Computed values

DFT-r2SCAN run on 4H-SiC (P63mc), vanadium (V, which isn't a vacancy) on Si's site next to a vacancy of Si, on the hexagonal site of Si and the quasi-cubic site of Si, net spin 1 μB at charge 0 and 2 μB at charge -1 (remark: the same atoms are lower as another defect; the spin is unsure; may be a broken-symmetry spin state; such values missed their lab check) finished: relaxation energy in charge state 0, from the equilibrium geometry of charge state -1 = 0.24 eV, Huang–Rhys factor in charge state 0, starting from the geometry of charge state -1 = 3.5, effective harmonic phonon energy of the q = 0 potential energy curve in the 0/-1 configuration coordinate diagram = 55 meV, relaxation energy in charge state -1, from the equilibrium geometry of charge state 0 = 0.24 eV, Huang–Rhys factor in charge state -1, starting from the geometry of charge state 0 = 3.5, effective harmonic phonon energy of the q = -1 potential energy curve in the 0/-1 configuration coordinate diagram = 55 meV
DFT-HSE06 run on monoclinic hafnium(IV) oxide (P21/c, #14), vacancy-H pair (V_O–H_i), 4-fold Hf-coordinated O site, mean distance 2.20 Å, total magnetic moment 0 μB for q = -1 and 1 μB for q = -2 (remark: such values missed their lab check) finished: relaxation energy in charge state -1, from the equilibrium geometry of charge state -2 = 0.78 eV, Huang–Rhys factor in charge state -1, starting from the geometry of charge state -2 = 20, effective harmonic phonon energy of the q = -1 potential energy curve in the -1/-2 configuration coordinate diagram = 29 meV, effective harmonic phonon energy of the q = -2 potential energy curve in the -1/-2 configuration coordinate diagram = 28 meV
DFT-r2SCAN run on alpha-quartz silicon(IV) oxide, vacancy-H pair (V_Si–H_i), spin magnetic moments of 1 and 0 μB in charge states -2 and -3, respectively, metastable in charge state -3 (remark: one charge is never the lowest (negative U); an unsure charge correction; such values missed their lab check) finished: relaxation energy in charge state -2, from the equilibrium geometry of charge state -3 = 0.98 eV, relaxation energy in charge state -3, from the equilibrium geometry of charge state -2 = 2.54 eV
DFT-HSE06 run on Si2N2O (Cmc21), vanadium (V, which isn't a vacancy) on Si's site, net spin 2 μB at charge -1 and 3 μB at charge -2 (remark: such values missed their lab check) finished: relaxation energy in charge state -1, from the equilibrium geometry of charge state -2 = 1.10 eV, Huang–Rhys factor in charge state -1, starting from the geometry of charge state -2 = 23, effective harmonic phonon energy of the q = -1 potential energy curve in the -1/-2 configuration coordinate diagram = 40 meV, relaxation energy in charge state -2, from the equilibrium geometry of charge state -1 = 1.00 eV, Huang–Rhys factor in charge state -2, starting from the geometry of charge state -1 = 22, effective harmonic phonon energy of the q = -2 potential energy curve in the -1/-2 configuration coordinate diagram = 38 meV
DFT-r2SCAN run on α-aluminum(III) oxide, Zn-H pair (Zn_Al–H_i), spin magnetic moments of 0 and 1 μB in charge states 0 and -1, respectively, metastable in charge state 0 (remark: one charge is never the lowest (negative U); from an extrapolated curve; such values missed their lab check) finished: relaxation energy in charge state -1, from the equilibrium geometry of charge state 0 = 3.53 eV
DFT-r2SCAN run on diamond-cubic germanium (Fd-3m, #227), vacancy-O pair (V_Ge–O_i), spin magnetic moments of 1 and 0 μB in charge states -1 and -2, respectively (remark: such values missed their lab check) finished: relaxation energy in charge state -1, from the equilibrium geometry of charge state -2 = 0.11 eV, Huang–Rhys factor in charge state -1, starting from the geometry of charge state -2 = 8.9, effective harmonic phonon energy of the q = -1 potential energy curve in the -1/-2 configuration coordinate diagram = 12 meV, relaxation energy in charge state -2, from the equilibrium geometry of charge state -1 = 0.10 eV, Huang–Rhys factor in charge state -2, starting from the geometry of charge state -1 = 9.3, effective harmonic phonon energy of the q = -2 potential energy curve in the -1/-2 configuration coordinate diagram = 11 meV
DFT-r2SCAN run on cubic diamond (carbon), As-vacancy complex (As_C–V_C), spin magnetic moments of 2 and 1 μB in charge states +1 and 0, respectively (remark: from an extrapolated curve; such values missed their lab check) finished: relaxation energy in charge state 0, from the equilibrium geometry of charge state +1 = 0.05 eV, Huang–Rhys factor in charge state 0, starting from the geometry of charge state +1 = 0.47
DFT-HSE06 run on hafnium zirconate (Pc, #7), La-vacancy pair (La_Zr–V_O), 1Hf+2Zr-coordinated O site (mean 2.11 Å), net spin polarization 1 μB in the 0 charge state and 0 μB in the -1 charge state (remark: such values missed their lab check) finished: relaxation energy in charge state 0, from the equilibrium geometry of charge state -1 = 0.85 eV, Huang–Rhys factor in charge state 0, starting from the geometry of charge state -1 = 21, effective harmonic phonon energy of the q = 0 potential energy curve in the 0/-1 configuration coordinate diagram = 32 meV, relaxation energy in charge state -1, from the equilibrium geometry of charge state 0 = 0.80 eV, Huang–Rhys factor in charge state -1, starting from the geometry of charge state 0 = 20, effective harmonic phonon energy of the q = -1 potential energy curve in the 0/-1 configuration coordinate diagram = 31 meV
DD-r²SCAN run on indium gallium zinc oxide (P2/m, #10), Hf-F pair (Hf_In–F_i), ordered cation arrangement, at the In site with 6 O nearest neighbours, mean distance 2.19 Å, net magnetization 0 μB in charge state +2 and 1 μB in charge state +1 (remark: the same atoms are lower as another defect; a lower electronic state was found; from an extrapolated curve; such values missed their lab check) finished: relaxation energy in charge state +1, from the equilibrium geometry of charge state +2 = 4.16 eV, Huang–Rhys factor in charge state +1, starting from the geometry of charge state +2 = 120
DFT-r2SCAN run on β-trisilicon tetranitride (P63/m, #176), C-vacancy pair (C_Si–V_N), N site surrounded by 3 Si atoms averaging 1.74 Å away, m_tot(q = 0) = 1 μB, m_tot(q = -1) = 0 μB, q = 0 not in its ground-state configuration (remark: such values missed their lab check) finished: relaxation energy in charge state 0, from the equilibrium geometry of charge state -1 = 1.13 eV, Huang–Rhys factor in charge state 0, starting from the geometry of charge state -1 = 15, effective harmonic phonon energy of the q = 0 potential energy curve in the 0/-1 configuration coordinate diagram = 66 meV, relaxation energy in charge state -1, from the equilibrium geometry of charge state 0 = 1.01 eV, Huang–Rhys factor in charge state -1, starting from the geometry of charge state 0 = 13, effective harmonic phonon energy of the q = -1 potential energy curve in the 0/-1 configuration coordinate diagram = 73 meV
DFT-HSE06 run on m-zirconium(IV) oxide, interstitial N atom, spin magnetic moments of 1 and 0 μB in charge states -2 and -3, respectively (remark: one charge is never the lowest (negative U); such values missed their lab check) finished: relaxation energy in charge state -2, from the equilibrium geometry of charge state -3 = 1.76 eV, Huang–Rhys factor in charge state -2, starting from the geometry of charge state -3 = 61, effective harmonic phonon energy of the q = -2 potential energy curve in the -2/-3 configuration coordinate diagram = 26 meV, relaxation energy in charge state -3, from the equilibrium geometry of charge state -2 = 1.72 eV, Huang–Rhys factor in charge state -3, starting from the geometry of charge state -2 = 58, effective harmonic phonon energy of the q = -3 potential energy curve in the -2/-3 configuration coordinate diagram = 27 meV
DD-r²SCAN run on zinc-blende aluminium arsenide (F-43m, #216), Al monovacancy, spin magnetic moments of 2 and 1 μB in charge states -1 and -2, respectively (remark: the spin is unsure; such values missed their lab check) finished: relaxation energy in charge state -1, from the equilibrium geometry of charge state -2 = 0.28 eV, Huang–Rhys factor in charge state -1, starting from the geometry of charge state -2 = 18, effective harmonic phonon energy of the q = -1 potential energy curve in the -1/-2 configuration coordinate diagram = 15 meV, relaxation energy in charge state -2, from the equilibrium geometry of charge state -1 = 0.31 eV, Huang–Rhys factor in charge state -2, starting from the geometry of charge state -1 = 19, effective harmonic phonon energy of the q = -2 potential energy curve in the -1/-2 configuration coordinate diagram = 15 meV
DD-r²SCAN run on β-gallium sesquioxide, Zn replacing Ga, Ga site surrounded by 4 O atoms averaging 1.84 Å away, m_tot(q = +1) = 2 μB, m_tot(q = 0) = 1 μB, q = 0 not in its ground-state configuration (remark: such values missed their lab check) finished: relaxation energy in charge state +1, from the equilibrium geometry of charge state 0 = 1.19 eV, Huang–Rhys factor in charge state +1, starting from the geometry of charge state 0 = 31, effective harmonic phonon energy of the q = +1 potential energy curve in the +1/0 configuration coordinate diagram = 32 meV, relaxation energy in charge state 0, from the equilibrium geometry of charge state +1 = 1.44 eV, Huang–Rhys factor in charge state 0, starting from the geometry of charge state +1 = 34, effective harmonic phonon energy of the q = 0 potential energy curve in the +1/0 configuration coordinate diagram = 38 meV
DD-r²SCAN run on tetragonal rutile tin(IV) oxide, Hg replacing Sn, spin magnetic moments of 2 and 1 μB in charge states 0 and -1, respectively (remark: such values missed their lab check) finished: relaxation energy in charge state 0, from the equilibrium geometry of charge state -1 = 0.78 eV, Huang–Rhys factor in charge state 0, starting from the geometry of charge state -1 = 15, effective harmonic phonon energy of the q = 0 potential energy curve in the 0/-1 configuration coordinate diagram = 42 meV, relaxation energy in charge state -1, from the equilibrium geometry of charge state 0 = 0.83 eV, Huang–Rhys factor in charge state -1, starting from the geometry of charge state 0 = 17, effective harmonic phonon energy of the q = -1 potential energy curve in the 0/-1 configuration coordinate diagram = 42 meV
DFT-HSE06 run on diamond cubic elemental silicon, As-Cl pair (As_Si–Cl_i), spin magnetic moments of 0 and 1 μB in charge states +2 and +1, respectively (remark: one charge is never the lowest (negative U); the pair isn't bound at some charges; such values missed their lab check) finished: relaxation energy in charge state +2, from the equilibrium geometry of charge state +1 = 0.27 eV, Huang–Rhys factor in charge state +2, starting from the geometry of charge state +1 = 10, effective harmonic phonon energy of the q = +2 potential energy curve in the +2/+1 configuration coordinate diagram = 26 meV, relaxation energy in charge state +1, from the equilibrium geometry of charge state +2 = 0.16 eV, Huang–Rhys factor in charge state +1, starting from the geometry of charge state +2 = 8.5, effective harmonic phonon energy of the q = +1 potential energy curve in the +2/+1 configuration coordinate diagram = 19 meV
DFT-r2SCAN run on bixbyite diindium trioxide, Te replacing O, spin magnetic moments of 1 and 0 μB in charge states +1 and 0, respectively (remark: one charge is never the lowest (negative U); from an extrapolated curve; such values missed their lab check) finished: relaxation energy in charge state 0, from the equilibrium geometry of charge state +1 = 0.75 eV, Huang–Rhys factor in charge state 0, starting from the geometry of charge state +1 = 44
DFT-r2SCAN run on wurtzite gallium mononitride, In-H pair (In_Ga–H_i), spin magnetic moments of 1 and 0 μB in charge states 0 and -1, respectively, metastable in charge state 0 (remark: one charge is never the lowest (negative U); the pair isn't bound at some charges; such values missed their lab check) finished: relaxation energy in charge state 0, from the equilibrium geometry of charge state -1 = 0.65 eV, Huang–Rhys factor in charge state 0, starting from the geometry of charge state -1 = 17, effective harmonic phonon energy of the q = 0 potential energy curve in the 0/-1 configuration coordinate diagram = 33 meV, relaxation energy in charge state -1, from the equilibrium geometry of charge state 0 = 0.83 eV, Huang–Rhys factor in charge state -1, starting from the geometry of charge state 0 = 19, effective harmonic phonon energy of the q = -1 potential energy curve in the 0/-1 configuration coordinate diagram = 40 meV
DFT-r2SCAN run on rutile GeO2 (P42/mnm), N on O's site, net spin 0 μB at charge +3 and 1 μB at charge +2 (remark: it has rearranged away from the named sites; one charge is never the lowest (negative U); the same atoms are lower as another defect; one charge would lose its carrier to a band; from an extrapolated curve; such values missed their lab check) finished: relaxation energy in charge state +3, from the equilibrium geometry of charge state +2 = 1.40 eV, relaxation energy in charge state +2, from the equilibrium geometry of charge state +3 = 4.57 eV
r²SCAN+rVV10 with HSE06 band edges run on antimonselite (diantimony triselenide), Pt replacing Sb, 4c site, 6-fold coordinated by selenium, average site–Se distance 2.95 Å (remark: unreliable, as a larger cell changes the relaxation energy greatly) finished: Franck-Condon shift dFC for capture of an electron by a center of charge +3 = 0.31 eV, mean phonon energy ħω for electron capture at q = +3 = 14 meV
DFT-HSE06 run on wurtzite ZnO (P63mc), Ru on Zn's site, net spin 4 μB at charge +2 and 5 μB at charge +1, in a metastable form at charge +2 (remark: a lower electronic state was found; such values missed their lab check) finished: relaxation energy in charge state +2, from the equilibrium geometry of charge state +1 = 1.56 eV
HISS run on anatase TiO2 (I41/amd), Fe on Ti's site, net spin 4 μB at charge 0 and 5 μB at charge -1 (remark: such values missed their lab check) finished: relaxation energy in charge state 0, from the equilibrium geometry of charge state -1 = 1.16 eV, Huang–Rhys factor in charge state 0, starting from the geometry of charge state -1 = 22, effective harmonic phonon energy of the q = 0 potential energy curve in the 0/-1 configuration coordinate diagram = 47 meV, relaxation energy in charge state -1, from the equilibrium geometry of charge state 0 = 1.31 eV, Huang–Rhys factor in charge state -1, starting from the geometry of charge state 0 = 28, effective harmonic phonon energy of the q = -1 potential energy curve in the 0/-1 configuration coordinate diagram = 42 meV
HISS run on zinc-blende ZnS (F-43m), vacancy of S, net spin 0 μB at charge 0 and 1 μB at charge -1 (remark: such values missed their lab check) finished: relaxation energy in charge state 0, from the equilibrium geometry of charge state -1 = 0.91 eV, Huang–Rhys factor in charge state 0, starting from the geometry of charge state -1 = 62, effective harmonic phonon energy of the q = 0 potential energy curve in the 0/-1 configuration coordinate diagram = 14 meV, effective harmonic phonon energy of the q = -1 potential energy curve in the 0/-1 configuration coordinate diagram = 16 meV, free-to-bound emission linewidth at 0 K (hole capture in charge state -1) = 0.28 eV
HISS run on zinc-blende GaAs (F-43m), Be on Ga's site next to a vacancy of Ga, net spin 3 μB at charge -1 and 2 μB at charge -2, in a metastable form at charge -1 (remark: the spin is unsure; the pair isn't bound at some charges; such values missed their lab check) finished: relaxation energy in charge state -1, from the equilibrium geometry of charge state -2 = 0.20 eV, Huang–Rhys factor in charge state -1, starting from the geometry of charge state -2 = 21, effective harmonic phonon energy of the q = -1 potential energy curve in the -1/-2 configuration coordinate diagram = 9 meV, relaxation energy in charge state -2, from the equilibrium geometry of charge state -1 = 0.28 eV, Huang–Rhys factor in charge state -2, starting from the geometry of charge state -1 = 20, effective harmonic phonon energy of the q = -2 potential energy curve in the -1/-2 configuration coordinate diagram = 13 meV
DD-r²SCAN run on bromellite (beryllium monoxide), F replacing O, spin magnetic moments of 1 and 0 μB in charge states -2 and -3, respectively, metastable in charge state -2 (remark: it has rearranged away from the named sites; one charge is never the lowest (negative U); such values missed their lab check) finished: relaxation energy in charge state -2, from the equilibrium geometry of charge state -3 = 2.42 eV, relaxation energy in charge state -3, from the equilibrium geometry of charge state -2 = 2.19 eV